{"compound": "monoclinic HfRuTaO7", "space_group": "P21/c, no. 14", "method": "r²SCAN+rVV10", "largest local moment [μ_B]": 1.11, "energetic preference for ferromagnetism over the lowest-lying alternative ordering [meV per magnetic atom]": -186}
{"compound": "tetragonal V3Fe5Zn2", "space_group": "P4/mmm, no. 123", "method": "DFT-r2SCAN", "theoretical density [g/cc]": 7.34, "decomposition energy (negative if stable) [meV/atom]": 24, "cohesive energy [eV atom⁻¹]": 4.12, "density of states at the Fermi level [per eV per atom]": 0.40}
{"compound": "triclinic TiSi2O5", "space_group": "P1, no. 1", "method": "r²SCAN+U", "largest local moment [μ_B]": 1.00, "μ0M [T]": 0.00}
{"compound": "orthorhombic Li2SnV2O6", "space_group": "Pnma, no. 62", "method": "r²SCAN+U", "formation enthalpy [eV atom⁻¹]": -2.31}
{"compound": "KTl8YTe6", "space_group": "I4/m", "method": "r²SCAN+rVV10", "V/N [Å³/atom]": 32.7}
{"compound": "tetragonal NiInGe", "space_group": "P4/mbm, no. 127", "method": "DFT-r2SCAN", "V/N [Å³/atom]": 16.3}
{"compound": "orthorhombic Cu3GeO5", "space_group": "Pmma, no. 51", "method": "DFT-r2SCAN", "largest local moment [μ_B]": 0.62, "μ0M [T]": 0.00, "energetic preference for ferromagnetism over the lowest-lying alternative ordering [meV per magnetic atom]": -32}
{"compound": "monoclinic YMg3AsP2", "space_group": "P21/m, no. 11", "method": "r²SCAN+rVV10", "V/N [Å³/atom]": 21.1}
{"compound": "hexagonal TiNb3VTe2Se6(10-12) slab", "space_group": "P63/mmc, no. 194", "method": "DFT-PBEsol", "surface energy per unit area [J/m^2]": 0.91}
{"compound": "Au7Sn2C", "space_group": "C2/m", "method": "DFT-r2SCAN", "V/N [Å³/atom]": 19.6}
{"compound": "rhombohedral BiFeO3", "system": "transition: Néel", "method": "HSE06 fit to orders, Monte Carlo", "Néel temperature TN from a fit to HSE06 energies of magnetic orderings [K]": 499, "experiment": "Néel temperature 647 K (rhombohedral perovskite)"}
{"compound": "tetragonal CsHgF2", "space_group": "P4/nmm, no. 129", "method": "DFT-r2SCAN", "theoretical density [g/cc]": 6.33, "decomposition energy (negative if stable) [meV/atom]": 35, "cohesive energy [eV atom⁻¹]": 2.80}
{"compound": "tetragonal MgNb3Fe2Co2Al16", "space_group": "P4/mmm, no. 123", "method": "DFT-r2SCAN", "total magnetic moment per atom [μB/atom]": 0.00}
{"compound": "orthorhombic YAu3O6", "space_group": "Pmmn, no. 59", "method": "DFT-r2SCAN", "V/N [Å³/atom]": 14.1}
{"compound": "monoclinic AgFe4F14", "space_group": "P21/c, no. 14", "method": "r²SCAN+U", "formation enthalpy [eV atom⁻¹]": -2.38}
{"compound": "cubic CaMnFe4O8", "space_group": "F-43m, no. 216", "method": "r²SCAN+U", "net magnetisation per magnetic atom with non-collinear spins allowed [μ_B]": 3.00}
{"compound": "cubic Li2CdGe", "space_group": "Fm-3m, no. 225", "method": "r²SCAN+D4", "formation enthalpy [eV atom⁻¹]": -0.25}
{"compound": "orthorhombic BaC", "space_group": "Amm2, no. 38", "method": "r²SCAN+rVV10", "theoretical density [g/cc]": 4.28, "cohesive energy [eV atom⁻¹]": 5.01, "density of states at the Fermi level [per eV per atom]": 0.464}
{"compound": "monoclinic InV3O8", "space_group": "C2/c, no. 15", "method": "r²SCAN+U", "B0 [GPa]": 94}
{"compound": "Co2CuGe2", "space_group": "Pmma", "method": "DFT-r2SCAN", "largest local moment [μ_B]": 0.76, "μ0M [T]": 0.16, "absolute spin polarisation at the Fermi level [%]": 0.00, "energetic preference for ferromagnetism over the lowest-lying alternative ordering [meV per magnetic atom]": 8.2}
{"compound": "monoclinic Zr3Pd4As4", "space_group": "Pm, no. 6", "method": "r²SCAN with spin-orbit coupling", "r2SCAN mean spin splitting at EF [meV]": 17}
{"compound": "tetragonal Co8Ni3Pt5", "space_group": "P4/mmm, no. 123", "method": "DFT-r2SCAN", "formation enthalpy [eV atom⁻¹]": -0.09}
{"compound": "chalcopyrite BeSiN2", "method": "DFT-r2SCAN", "theoretical density [g/cc]": 3.24, "decomposition energy (negative if stable) [meV/atom]": -143, "cohesive energy [eV atom⁻¹]": 5.90, "experiment": "BeSiN2 (wurtzite, P63mc): density 3.24 g/cm³ (X-ray density)"}
{"compound": "orthorhombic Rb2PdCr2Te2Se2", "space_group": "Fmm2, no. 42", "method": "DFT-HSE06", "computed bandgap [eV]": 1.42}